Crystal	Space group	Case	Method	Adsorption energy of CO calculated with the r²SCAN functional [eV]	ΔE_C* (r2SCAN) [eV]	E_ads(C) − E_ads(CO) (r²SCAN) [eV]
Co5GaMn6	Cmmm	(010) facet	DFT (r2SCAN)	-1.70	1.64	3.34